[PBEsol] tetragonal HfVAl [P4/nmm]: cell volume per atom = 16.8 Å³/atom
[MS0] TaPt [P4/mmm]: density of electronic states g(E) within roughly 0.2 eV on either side of the Fermi level = 0.500 states/eV per atom, mean carrier speed at the Fermi energy = 6.586 10⁵ m/s
[r2SCAN+D3(BJ)-ATM] orthorhombic YAgSSe [Cmm2]: min. optical phonon freq. at Γ (imag. as negative) = 34.60 cm^-1, mean electronic dielectric constant ε∞ = 7.528, static refractive index n(0) averaged over directions = 2.744
[LDA] orthorhombic SrCuZn₂In [Imm2], at the lattice parameters of SrAgZn₂In: density of electronic states g(E) within roughly 0.2 eV on either side of the Fermi level = 0.575 states/eV per atom
[LDA] orthorhombic Y₂InSi [Amm2] (remark: doubtful): mean carrier speed at the Fermi energy = 3.342 10⁵ m/s
[HSE06] CsKPdGe2 [P-6m2], +2% biaxial strain in the (10-10) plane, other dimensions held: calculated minimum direct band gap = 0.913 eV, elastic strain energy = 8.122 meV atom⁻¹, mean in-plane normal stress in the tension-positive convention = 1.407 GPa
[AM05] Ti2FeIr2PdAl2 [P-4m2], +2% biaxial strain in the (001) plane: density of electronic states g(E) within roughly 0.2 eV on either side of the Fermi level = 0.530 states/eV per atom, spin polarization P close to the Fermi level = 40.36 %, maximum local spin moment = 0.757 μ_B
[r²SCAN] tetragonal Ca₂Ir₂ZnSi [P4mm]: cell volume per atom = 20.6 Å³/atom
[PET-OMAD-S (machine-learned potential)] rhombohedral Ir₂TiAl₄ [R-3m] (remark: without LO-TO splitting): ω_max(Γ) = 386 cm^-1
[SevenNet-l3i5 (machine-learned potential)] Cs2K2OI2 [I4/mmm]: C44 = 0.45 GPa, Poisson's ratio (Hill) = 0.366
[PET-MAD-S 1.6 (machine-learned potential)] SrV2PdS8 [P-3]: C44 = 17.99 GPa, Poisson's ratio (Hill) = 0.359, longitudinal acoustic velocity (polycrystalline average) = 4.099 km/s, polycrystalline transverse sound velocity = 1.924 km/s, elastic Debye temperature θD = 231.3 K
[PBEsol] trigonal ordered Hg₀.₂₅Zn₀.₇₅Se₀.₅Te₀.₅ [P3m1]: E_f = -0.39 eV atom⁻¹
[r2SCAN+rVV10] AlSiS [R-3m], +0.75% biaxial strain in the (0001) plane: calculated minimum direct band gap = 1.868 eV
[PBEsol] tetragonal ordered BeS₀.₅Se₀.₅ [I-42d], under 10 GPa (remark: without LO-TO splitting): ω_max(Γ) = 701 cm^-1
[HSE06] monoclinic LuIn₄GaN₆ [C2/m]: E_f = -0.10 eV atom⁻¹
[PET-OMAD-S (machine-learned potential)] triclinic Li₂MgSiSe₃S [P1]: bulk modulus B = 36 GPa
[PET-OMat-S (machine-learned potential)] tetragonal Ni₆SiAs [P4/mmm]: C44 = 97.47 GPa, Poisson's ratio (Hill) = 0.310, longitudinal acoustic velocity (polycrystalline average) = 6.130 km/s, polycrystalline transverse sound velocity = 3.219 km/s, elastic Debye temperature θD = 480.7 K
[PBEsol] epsilon-NiIn [P6/mmm]: cell volume per atom = 16.8 Å³/atom
[HSE06] tetragonal IrAlCu₆ [P4/mmm] (remark: doubtful: it includes the strain energy of another functional's geometry): E_f = -0.04 eV atom⁻¹
[PBEsol on HSE06 bands + SOC] tetragonal BaCa₂PAs [P4mm]: spherically averaged electron mobility μn (300 K) = 68.84 cm2/V·s, μe,ab (300 K) = 69.56 cm2/V·s, electron mobility parallel to c at 300 K = 67.40 cm2/V·s
[HSE06] cubic CsRbTe [F-43m]: calculated band-gap energy = 2.58 eV
[DSH] 1:2 ordered perovskite barium calcium tantalate, shear strain of +1.5% between the [1-100] and [11-20] directions: calculated band-gap energy = 6.12 eV
[HSE12] monoclinic RbNaTeBr₄Cl₂ [C2]: cell volume per atom = 37.9 Å³/atom
[PBEsol] rhombohedral CaZn₂TeO₆ [R3]: min. optical phonon freq. at Γ (imag. as negative) = 92.63 cm^-1, mean electronic dielectric constant ε∞ = 4.251, static refractive index n(0) averaged over directions = 2.062, ne − no = -0.043